Calculated properties

formula, symmetry, system, functional, remark, result
non-crystalline InGaZnO₄, -, "Ga atom (bonded to 4 O; to 5 O without the defect; 2.29 Å from the defect) at an O vacancy (charge +2; the missing O was bonded to 2 In and 2 Ga; nearest metals In at 2.2 Å, Ga at 2.3 Å, Ga at 2.4 Å, In at 2.7 Å and Ga at 3.3 Å)", r2SCAN meta-GGA, "not checked against measurements; a learned potential made the glass; without the cell's charged background, about 0.2 eV higher per unit of positive charge; with the core hole its sign may differ", initial-state Ga 1s binding-energy shift (relative to its element's mean in the defect-free film) 0.34 eV; initial-state Ga 1s binding-energy shift (relative to the same atom without the defect) 0.27 eV
OH-terminated α-cristobalite SiO₂(101) with 4.9 single Si-OH groups per nm², -, "band of the bend of OH bonded to Zn (one mode per cell) at the reacting site before the step Zn-O-H* + HfCl4 → Zn-O-HfCl3* + HCl (earlier: ZnMe2 binds at O-H and loses Me as CH4, then H2O replaces the grafted group's Me with OH, releasing CH4), in-plane cell area of 1.6 nm²", GGA-PBEsol, such values missed their lab check in r2SCAN+rVV10, harmonic wavenumber 784 cm-1
clean (110) surface of tantalum, -, "surface Ta atom (bonded to 10 Ta, and to Cl of the adsorbate; level with the adsorbate-free surface's top heavy atom; one of 4 alike) beside reacted SiH2Cl2 (split into SiH (on Ta), H (on Ta) and 2 × Cl (on Ta)), surface coverage 0.81 nm⁻²", PBEsol ΔSCF on r²SCAN+rVV10 geometries, "its lab check passed, but had no case like this; other products may be lower", "core-level Ta 4f7/2 binding energy (from the Fermi level, calibrated to one measured line) 22.00 eV; core-level Ta 4f7/2 binding-energy shift (relative to the substrate's own line) 0.44 eV"
dissociation step *CCHCO → *CHC + *CO on the (100) facet of Ir, -, -, harmonic transition-state theory on RPBE//rev-vdW-DF2, -, "log10 of the forward rate constant in s⁻¹ (200 °C) 11.0; log10 of the forward rate constant in s⁻¹ (300 °C) 11.4; log10 of the forward rate constant in s⁻¹ (400 °C) 11.7; log10 of the backward rate constant in s⁻¹ (300 °C, per site at unit coverages) -1.4"
HfO2, -, "recoiling O atom, monoclinic baddeleyite structure, axes a < b < c, β = 99°, bonded to 3 Hf, 192-atom cell at 0 K, kicked along [0.56 1 0.7], 55° from pointing at a bonded neighbour, on a line that passes 0.8 Å from the O atom 2.7 Å ahead, one trajectory after a recoil of 35.7 eV", PBEsol on r²SCAN geometries, not checked against measurements, potential energy over the perfect crystal's (at the trajectory's highest frame) 23.65 eV
nitrogen occupying interstitial sites at the (110) twin boundary of MnP-structured NiSi, -, areal solute density 1.47 atoms/nm², LAK + Landauer transport, the same calculation in r2SCAN missed its lab check on pure metals' clean boundaries; may not be converged, specific resistance added to the clean boundary's 0.61 fΩ m²; specific resistance 1.80 fΩ m²; mean electron reflection probability 51.9 %; Landauer conductance per area 0.2882 ×10¹⁵ S/m²
acid hydrolysis of the Ge–O bond in Ge(OH)₃-OSiH₃ (a cluster model of SiGe oxide) with aqueous H₃O⁺, -, "with 6 extra explicit water molecules and 1 M etchant, via an associative route other than the lowest route identified", ωB97M-V/SMD//B3LYP-D4, "this method missed its lab check; probably too high, as the hydronium must stay beside the bond", Gibbs energy barrier at 25 °C (largest rise from the reactants or any minimum reached first) 48.3 kJ/mol
h-boron nitride, -, "complex of a Be dopant on a B site and a missing N atom, at the measured lattice, charge -1, spin 1/2, about C2v symmetry, nucleus: Be with 2 N at 1.58 Å, part of the defect, 2.23 Å from the atom with the most spin", DD-PBE0 on HSE06 geometries, -, isotropic ⁹Be hyperfine coupling a 0.89 MHz; axial ⁹Be hyperfine coupling b (A∥ = a + 2b) -0.74 MHz; net spin on the atom (in its Voronoi cell) 0.091 electrons
MgO, Fm-3m, "Ti on Mg's site next to a vacancy of O, charge +1, spin 1/2, about C2v symmetry, nucleus: Mg with 5 O at 2.06 to 2.14 Å, 3.0 Å from the atom with the most spin, mean of 2 alike", DD-PBE0 on HSE06 geometries, -, quadrupole coupling eQVzz/h of ²⁵Mg 1.52 MHz; net spin on the atom (in its Voronoi cell) -0.004 electrons
HCOOH* dissociation to COOH* and H* on the PhEt-covered Mo(321) surface (1.2 PhEt/nm²), -, "1.67 nm² cell, PhEt: ethylbenzene", r²SCAN+rVV10//rev-vdW-DF2, the same calculation in rev-vdW-DF2 missed its lab check on clean surfaces' barriers; any barrier to entering the layer is left out, energy of the transition state relative to the gas-phase reactant -1.74 eV
beta-gallium oxide, -, "complex of a Si dopant on a Ga site and a Zn dopant on a Ga site, charge +1, spin 1/2, on the Ga site with 4 O at a mean 1.84 Å and the Ga site with 4 O at a mean 1.84 Å, about C1 symmetry, nucleus: Ga with 4 O at 1.82 to 1.87 Å, 3.25 Å from the atom with the most spin", PBEsol on HSE06 geometries, "the sign means little, as η is near 1", quadrupole coupling eQVzz/h of ⁶⁹Ga 18.9 MHz
amorphous gallium-zinc oxide (1:5 Ga:Zn), -, "Zn atom (bonded to 4 O; 3.97 Å from the defect) (the lower in coupling of 2 such) at an O vacancy (charge 0; the missing O was bonded to 1 Ga and 3 Zn; nearest metals Zn at 1.4 Å, Zn at 1.8 Å, Zn at 1.9 Å, Ga at 3.0 Å and Zn at 3.4 Å)", r2SCAN meta-GGA, such values missed their lab check; a learned potential made the glass; includes a lasting rearrangement of the glass, quadrupole coupling C_Q of ⁶⁷Zn -19.6 MHz; field-gradient asymmetry η 0.78
beta-Si3N4, P63/m, "interstitial Ta, net spin 2 μB at charge +1 and 1 μB at charge 0", HSE06 hybrid DFT, such values missed their lab check, emission width at 0 K (electron capture at charge +1) 0.51 eV; emission width at 0 K (hole capture at charge 0) 0.53 eV
elementary step Rh(MeNC(Me)NMe)(CO)₂* → Rh(CH₃NC(CH₃)NCH₂)(CO)₂* + H* on an B-precovered (23.5 nm⁻²) Rh(111) slab, -, "1.57 nm² cell, Me-amd: N,N'-dimethylacetamidinate", RPBE//rev-vdW-DF2, the layer has a lower arrangement that the search missed; the surface itself rearranges; the search may have missed a lower arrangement of the layer; it binds differently on the clean surface; the clean surface's cell may differ in width, "energy of the transition state less that on the clean surface, both relative to the gas 1.19 eV"
Ru(CO)(ads) on O-precovered Ru(10-15) with an O areal density of 11.8 × 10^14 cm⁻², -, in-plane cell area 1.35 nm², rev-vdW-DF2, "the layer rearranges into a higher form than its reference, and a lower one may exist; the search may have missed a lower arrangement of the layer", shortest bond from adsorbate Ru to surface Ru 2.56 Å; Ru-C bond length within the adsorbate 1.90 Å; C-O bond length within the adsorbate 1.15 Å
bare hexagonal La₂O₃(0001) surface, -, "F atom (in ClF; bonded to Cl) of reacted ClF3 (split into ClF (on La) and 2 × F (on La)), surface coverage 0.83 nm⁻²", r²SCAN on r²SCAN+rVV10 geometries, other products may be lower, Bader charge of F (ground state) -0.46 e
a Si vacancy near the interface of Si2N2O on Si(001), -, "3.5 Å into the Si from interface 2, at a site bonded to 4 Si", HSE06 hybrid DFT, one site in one model; its rebonding leaves an atom further out short of a bond; this method missed its lab check, isotropic Si-29 hyperfine coupling of the atom with the most spin (charge state +1) -210.1 MHz
Langmuir–Hinshelwood step TiF* + H* → Ti* + HF* on the Si/Ti-terminated (0001) face of Ti₅Si₃, -, -, rev-vdW-DF2, this method puts whole depositions too far uphill; the program warned about an electronic state, reaction energy (each species adsorbed separately) 3.10 eV
amorphous indium-gallium oxide (1:5 In:Ga), -, "O atom (of a hydroxyl; neighbours Ga at 1.92 Å (which has 4 O), In at 2.24 Å (5 O); H at 0.996 Å; 1.0 Å from the defect) at interstitial H (charge -1; as a hydroxyl; nearest metals Ga at 2.6 Å, In at 2.7 Å, Ga at 2.8 Å, Ga at 2.9 Å and Ga at 3.2 Å)", r2SCAN meta-GGA, "not checked against measurements; a learned potential made the glass; metals trap two of the electrons, and in HSE06 such forms are almost never as stable as charge +1; includes a lasting rearrangement of the glass; without the cell's charged background, about 0.2 eV higher per unit of positive charge; with the core hole its sign may differ", initial-state O 1s binding-energy shift (relative to its element's mean in the defect-free film) 0.60 eV; initial-state O 1s binding-energy shift (relative to the same atom without the defect) 0.60 eV
HfSiO4, I41/amd, "Si on Hf's site next to interstitial H, in its lowest form at each charge", r2SCAN meta-GGA, not checked against measurements, "relaxation volume (charge +2, Fermi level at the valence band top) -4.4 Å³; relaxation volume (charge +2, Fermi level at the conduction band bottom) 3.5 Å³"
Pd_5 cluster on the clean TaC(100) surface, -, "most stable structure located, not reacted with the substrate", RPBE, the same calculation in r2SCAN+rVV10 missed its lab check; this method wrongly makes the bulk metal magnetic, energy per atom relative to the bulk metal 0.07 eV
Ge-Ge bond oxidation by aqueous peracetic acid (Ge cluster model Ge(GeH₃)₂(OH)-GeH₃), -, "microsolvated by 3 additional waters, 1 mol/L etchant, concerted oxidation", r²SCAN-D4/SMD//B3LYP-D4, this method missed its lab check; the change with temperature is unreliable; another saddle is lower in this method; ωB97M-V's barriers for Ge and SiGe are far above those from measured etch rates, "log10 of the Eyring rate per bond in s⁻¹ (80 °C, 1 mol/L of etchant) -0.5"
"Si(100)-(2×1), with one NH2 and one H on each dimer, and every NH2 on the same side of the row", -, "band of the symmetric Si-N stretch of NH bonded to two Si (mixed with the rock of CH3 bonded to Si; Si-C stretch of CH3 bonded to Si; one mode per cell) at the reacting site after the step N-H* + SiMe3(NMe2) → N-SiMe3* + HNMe2, 1.2 nm² cell", GGA-PBEsol, not checked against measurements; the product may have lower forms, "infrared intensity (per cell, field normal to the surface) 0.0 km/mol"
"hydroxylated monoclinic ZrO2(-111), with 4.5 bridging OH per nm²", -, "surface Zr atom (bonded to 6 O, and to N of the adsorbate; 1.5 Å below the adsorbate-free surface's top heavy atom) beside intact adsorbed SiH2(NEt2)2, coverage 0.75 per nm²", r²SCAN on r²SCAN+rVV10 geometries, a bond of the surface opens, "Bader charge of Zr (ground state) 2.62 e; Bader charge of Zr (with the core hole, counting its charge) 2.66 e"
orthorhombic titanium disilicide, Fddd, "W randomly substituted for Ti, 11.9 defects per 100 lattice sites, i.e. 36% of the Ti sublattice", GGA-PBEsol, -, density 6.23 g/cm³; volume change from the perfect crystal with as many sites (uncertain by 0.5 points or more) -1.6 %
"polar o-phase HfO₂ (Pca21, No. 29) with S at an anion-site fraction of 3.12%", -, "σ = 0, Hf₃₂O₆₂S₂ supercell", DFT-LDA, -, mean static permittivity (at fixed strain) 21.9; static permittivity along the long axis a (at fixed strain) 20.0; static permittivity along b (at fixed strain) 23.9; static permittivity along the polar axis c (at fixed strain) 21.9
amorphous indium-zinc oxide (5:1 In:Zn), -, "O atom (bonded to 2 In and 1 Zn at 2.00 to 2.10 Å), non-defective cell, melt-quench realization 4", HSE06 on r²SCAN geometries, such values missed their lab check; a learned potential made the glass, quadrupole coupling C_Q of ¹⁷O 3.54 MHz
reaction Al(CH3CH(CH2)CH3)* + H* → Al* + CH3CH(CH3)CH3* on Al/Cu-terminated η2-CuAl(001) (axes b < c < a), -, -, RPBE//rev-vdW-DF2, this method puts whole depositions too far uphill, reaction energy (each species adsorbed separately) -0.19 eV
clean α-Al₂O₃(0001) slab, -, "surface Al atom (bonded to 6 O; 0.7 Å below the adsorbate-free surface's top heavy atom) beside reacted SiMe2Cl2 (split into C2H6ClSi (on O) and Cl (on Al)), surface coverage 0.73 nm⁻²", r²SCAN+rVV10, other products may be lower, shortest bond length Al-O 1.73 Å; longest bond length Al-O 2.14 Å
near-interface V_Ga for SiO₂ on polar-face Al₀.₂₅Ga₀.₇₅N, -, "5.8 Å from interface 1 toward the Al₀.₂₅Ga₀.₇₅N bulk, metal-polar (0001) Al₀.₂₅Ga₀.₇₅N/SiO₂ boundary, bonds to 4 N", HISS, one site in one model; the defect moves or rebonds away from this site; a broken-symmetry spin state; the same calculation in HSE06 missed its lab check, effective correlation energy U (charge +1) 0.94 eV
amorphous InGaZnO_x (In/Ga/Zn molar ratio 5/1/6), -, "Zn atom (bonded to 4 O; 3.19 Å from the defect) at interstitial H (charge -1; as H on metal; nearest metals Zn at 1.7 Å, Zn at 1.8 Å, Zn at 2.9 Å, Zn at 2.9 Å and In at 3.1 Å)", r2SCAN meta-GGA, "not checked against measurements; a learned potential made the glass; usually not the lowest form at this charge; without the cell's charged background, about 0.2 eV higher per unit of positive charge; with the core hole its sign may differ", initial-state Zn 1s binding-energy shift (relative to its element's mean in the defect-free film) -0.16 eV; initial-state Zn 1s binding-energy shift (relative to the same atom without the defect) -0.09 eV
H substituting for one N atom 2.4 Å below the N-terminated (10-11) surface of TaN in the ε phase, -, -, rev-vdW-DF2, "metastable, as the impurity lies lower away from the site", height of H above the clean surface's top atoms -2.35 Å; displacement of H from the lattice site 0.14 Å; distance from H to the nearest Ta 2.08 Å; Bader charge of H -0.58 e; largest displacement of a host atom 0.10 Å